DFT results

MnFePtNi3 intermetallic (P4mm, no. 99), (110) surface, thickness t = 5.6 Å by PBEsol -> density of states within about 0.2 eV of the Fermi energy 1.250 states/eV per atom, near-EF spin polarization -27.60 %, largest local magnetic moment (spin contribution) 3.800 μB
iridium (Ir), thin film exposing the (0001) face, thickness ≈ 13 Å by PBEsol -> density of states within about 0.2 eV of the Fermi energy 1.214 states/eV per atom
BaAuNiSn2 intermetallic, thin film exposing the (100) face, thickness ≈ 9 Å, indices referred to the ordered cell, Si substituted for the outermost Sn by PBEsol -> density of states within about 0.2 eV of the Fermi energy 0.672 states/eV per atom
AuCu2Sn3 (P-3m1), (10-10) surface, 3.6 Å film by HSE06 -> density of states within about 0.2 eV of the Fermi energy 0.399 states/eV per atom
FeCo3Pd2 (P3m1), (11-20) surface, 5.2 Å film by r2SCAN -> density of states within about 0.2 eV of the Fermi energy 0.710 states/eV per atom, near-EF spin polarization -52.17 %, largest local magnetic moment (spin contribution) 3.216 μB
YZr2N3 (yttrium zirconium nitride) (P-3m1, no. 164), (11-20) surface, thickness t = 9.8 Å by r2SCAN -> density of states within about 0.2 eV of the Fermi energy 0.329 states/eV per atom
americium oxychloride (AmOCl) (P4/nmm, no. 129) by PBEsol+SOC (remark: doubtful) -> density of states within about 0.2 eV of the Fermi energy 1.586 states/eV per atom
Zr3RhPd2Al3 intermetallic (P-62m, no. 189) by HSE06 -> density of states within about 0.2 eV of the Fermi energy 0.455 states/eV per atom